First-principles data

V11Fe6B2 [Cmmm] by r²SCAN → E_f -0.24 eV/atom
Ca4SiO2 [Cmmm] by r²SCAN → E_f -1.82 eV/atom
cubic AgSbO3 [Fd-3m] by r2SCANh → E_f -1.16 eV/atom
orthorhombic Ga2SiN3 [Pnnm] by r²SCAN → E_f -0.79 eV/atom
trigonal TiSc2Na2KSe6 [P-3m1] by r²SCAN → E_f -1.70 eV/atom
monoclinic IrCuO2 [C2/m] by r²SCAN → E_f -0.65 eV/atom
tetragonal CoMnAsF [P4/nmm] by r2SCAN+rVV10 → E_f -1.09 eV/atom
trigonal TiInN2 [P3] by r²SCAN → E_f -0.93 eV/atom
monoclinic Mn2Li2GeO5 [P2_1] by r²SCAN → E_f -2.04 eV/atom
monoclinic WZrO5 [P2_1/c] by r2SCAN+rVV10 → E_f -2.94 eV/atom
orthorhombic BiGeSe4 [Pbcn] by r2SCAN+rVV10 → E_f -0.32 eV/atom
Ni5B3 [Amm2] by r²SCAN → E_f -0.24 eV/atom
cubic VMg3O4 [Pm-3m] by HSE → E_f -2.71 eV/atom
Au2InSn2Si3 [P-3m1] by r²SCAN → E_f 0.00 eV/atom
orthorhombic ScNaK2O3 [Cmme] by r²SCAN → E_f -2.27 eV/atom
HfRu2Se6 [Pbca] by r2SCAN+rVV10 → E_f -0.65 eV/atom
cubic Sn2Zn5Pt3 [I-43m] by r²SCAN → E_f -0.38 eV/atom
tetragonal CrVTaB2 [I4/m] by r²SCAN → E_f -0.67 eV/atom
orthorhombic PdFe6 [Cmmm] by r²SCAN → E_f -0.03 eV/atom
Ag4RuO5 [P-1] by r²SCAN → E_f -0.43 eV/atom
orthorhombic MnSr2S3 [Pnma] by r²SCAN → E_f -2.00 eV/atom
monoclinic Sn3Co3MgLi [C2/m] by r²SCAN → E_f -0.01 eV/atom
YBO3 [R-3c] by r2SCAN+U → E_f -3.43 eV/atom
tetragonal CrAlO4F [P4_12_12] by r2SCAN+rVV10 → E_f -2.53 eV/atom
orthorhombic MoHfZnO6 [Pnc2] by r²SCAN → E_f -2.50 eV/atom
hexagonal ordered Sc2.5In0.5N2 [P6_3/mmc], non-spin-polarized by r²SCAN → E_f -1.86 eV/atom
triclinic Hg2Cu2O5 [P1] by r2SCAN+rVV10 → E_f -0.55 eV/atom
orthorhombic WTi2CoN5 [Cmme] by r²SCAN → E_f -0.81 eV/atom
cubic Ir4Ge3 [I-43d] by r²SCAN → E_f 0.20 eV/atom
monoclinic ordered Be2GaGe1.5Si0.5N5 [P2_1] by r2SCANh → E_f -0.87 eV/atom
orthorhombic GaCo2BiO5 [Pbca] by r2SCAN+U+rVV10 → E_f -1.49 eV/atom
orthorhombic IrSc2SrO6 [Pmc2_1] by r²SCAN → E_f -2.76 eV/atom